Computed values

| Crystal | Space group | System | Method | Atomic volume [A^3/atom] |
|---|---|---|---|---|
| orthorhombic Ag₂NiGeO₄ | Pmm2 | - | PBEsol | 11.7 |
| orthorhombic Si₅C₃Ge₂ | Imm2 | at 3 GPa | PET-MAD-S 1.6 (machine-learned potential) | 14.2 |
| rhombohedral ordered Ba₀.₅Ca₀.₅F₂ | R3̄m | ε_biax = -1% in the (0001) plane | PBE | 17.2 |
| hexagonal Na₆PBi | P6̄m2 | - | PBEsol | 26.8 |
| tetragonal VNi₁₅Al₄ | P4/mmm | - | PBE | 11.2 |
| trigonal GeSSe | P3m1 | - | optB88-vdW | 22.1 |
| tetragonal TiMoC₂ | P4/mmm | - | PBEsol | 10.0 |
| orthorhombic VWC₂ | Pmm2 | - | PET-MAD-S 1.6 (machine-learned potential) | 9.9 |